{"compound": "Hf3Nb5C7N", "space_group": "Amm2", "method": "r2SCAN meta-GGA", "remark": "doubtful: the cell and its end members may not have kept one structure", "mixing energy relative to Hf3Nb5N8 and Hf3Nb5C8 in the Amm2 structure [meV per atom]": -31.54}